Crystal	Space group	System	Method	Result
HfPd6Sn	P4/mmm	interstitial F	DFT-r2SCAN	F binding energy (one added atom) 0.37 eV; relaxation volume of one F interstitial 15.8 Å^3; change in total magnetic moment of the cell on adding one F atom 0.00 μB
orthorhombic Lu$_{2}$O$_{5}$Ti	Cmcm	-	an optimally tuned hybrid with spin-orbit coupling	computed band gap 5.4 eV